SnMgN₂ (P3m1), ε_biax = -0.8% in the (112̄0) plane | MACE-MPA-0 (machine-learned potential) | energy relative to the unstrained cell 1.095 meV/atom | mean in-plane stress, positive in tension -1.508 GPa
Nb₂TaB₂ (P4/mbm), ε_biax = +3% in the (001) plane | PET-OMAD-S (machine-learned potential) | energy relative to the unstrained cell 30.16 meV/atom | mean in-plane stress, positive in tension 12.21 GPa